Mg₃Zr₅ in No. 25 by DFT (r2SCAN) => resistivity–mean free path product along the worst axis 69.7 ×10⁻¹⁶ Ω m²
Ti₆CP₂ in No. 12 by DFT (r2SCAN) => heat of formation -1.03 eV/atom
Ni3Rh4Si in I4/mmm by DFT (r2SCAN) => bare intraband plasma frequency ħω_p 3.82 eV, minimum principal-axis bare plasma energy ħω_p,min 3.62 eV, lowest plasmon frequency 17.13 eV, −Re(ε)/Im(ε) at a wavelength of 633 nm 0.29, total solar absorptance of an opaque surface 32 %, luminous transmittance of a 10 nm thick film 18 %
YAu2In2 in Pmmn by DFT (r2SCAN) => imaginary part of the dielectric constant due to interband transitions at 0.5 eV 47, imaginary part of the dielectric constant due to interband transitions at 0.75 eV 36, imaginary part of the dielectric constant due to interband transitions at 1 eV 32, imaginary part of the dielectric constant due to interband transitions at 1.25 eV 35, imaginary part of the dielectric constant due to interband transitions at 1.5 eV 31, imaginary part of the dielectric constant due to interband transitions at 2 eV 29
Li₂VWO₆ in No. 1 by r²SCAN+U => ⟨q_Bader⟩(Li) 0.91 e, ⟨q_Bader⟩(V) 2.23 e, ⟨q_Bader⟩(W) 3.18 e, ⟨q_Bader⟩(O) -1.20 e
TlCuPO₄ in No. 15 by r²SCAN+U => absolute value of the spin moment μ_S at the Cu site (SOC included) 0.70 μB
Ba(BrO3)2 in C2/c by DFT (r2SCAN) => ΔE_hull 119 meV atom⁻¹, cohesive energy E_c 3.16 eV/atom, mass density 3.99 g/cm³
Tl4S3 in P21/c by r²SCAN+rVV10 => ΔE_hull 0.0 meV atom⁻¹, cohesive energy E_c 3.03 eV/atom, mass density 7.82 g/cm³, E_form (SOC) -0.312 eV/atom [measured: density = 7.8 g/cm³ (monoclinic)]
LiMn3(HPO4)2(PO4) in C2/c by r²SCAN+U => ⟨q_Bader⟩(Li) 0.93 e, ⟨q_Bader⟩(Mn) 1.61 e, ⟨q_Bader⟩(H) 0.68 e, ⟨q_Bader⟩(P) 3.88 e, ⟨q_Bader⟩(O) -1.56 e
Sn₂Sb₂Te₄S in No. 164 by r²SCAN + spin-orbit coupling => r2SCAN-calculated gap including spin-orbit effects 0.00 eV
Ag5Au2Zn in Pbam by DFT (r2SCAN) => heat of formation -0.08 eV/atom
TbPdAs in Pnma by DFT (r2SCAN) => bulk modulus B_0 116 GPa
PdCr6S8 in R-3 by DFT (r2SCAN) => average spin moment m_s per Cr site including the moments it induces 2.78 μB
Ba₂Pt₄InGe₃ in No. 115 by DFT (r2SCAN) => ⟨q_Bader⟩(Ba) 1.30 e, ⟨q_Bader⟩(Pt) -1.00 e, ⟨q_Bader⟩(In) 0.61 e, ⟨q_Bader⟩(Ge) 0.26 e
KTcCl₃ in No. 15 by DFT (r2SCAN) => r2SCAN band gap without spin-orbit coupling 2.06 eV
MgV₂O₆ in No. 12 by DFT (r2SCAN) => 3d-projected electron count per V site in the occupied bands 2.9, VBM-referenced center of mass of the occupied V 3d partial DOS -3.17 eV, 2p-projected electron count per O site in the occupied bands 4.8, VBM-referenced center of mass of the occupied O 2p partial DOS -2.18 eV
BaTh(PO₄)₂ in No. 15 by DFT (r2SCAN) => unsigned quadrupole coupling constant (QCC) of Th 2272 MHz, highest Th NQR frequency 671 MHz, V_zz(P) -0.65 ×10²¹ V/m², η_Q(P) 0.94
Sr₂ZnUO₆ in No. 14 by r²SCAN + spin-orbit coupling => energy separation of the spin-split valence bands 0.00 meV, valence-band spin-splitting coefficient α 0.00 eV Å, spin-orbit-induced spin splitting in the conduction band 0.00 meV, spin-splitting parameter α of the conduction band 0.00 eV Å
Cs2AgP in Cmcm by r²SCAN+rVV10 => mean Bader atomic volume of cesium 36.3 Å^3, mean Bader atomic volume of silver 28.0 Å^3, mean Bader atomic volume of phosphorus 34.5 Å^3
ordered Cu₄Se₀.₅S₂.₅ in No. 216 by DFT (r2SCAN) => optical absorption per unit volume of a small spherical particle in water between 400 and 700 nm 10 μm²/μm³, optical absorption per unit volume of a small spherical particle in water between 700 and 1350 nm 26 μm²/μm³
RbInI₄ in No. 161 by r²SCAN+rVV10 => mass density 4.31 g/cm³
Cu₂PdF₆ in No. 15 by r²SCAN shifted to the HSE06 gap => refractive index at 589 nm at 19° to the c axis 1.70, refractive index for 589 nm light polarised parallel to the b-axis 1.93, refractive index at 589 nm for light polarized at 31° to a 2.04
NaCaZnScSi4O12 in C2 by DFT (r2SCAN) => ΔE_hull 4 meV atom⁻¹, cohesive energy E_c 6.09 eV/atom, mass density 3.54 g/cm³
K₂TaCl₄F₂ in No. 12 by r²SCAN+rVV10 => effective mass of electrons along the crystallographic b axis 6.8 m0, a-axis electron effective mass 10 m0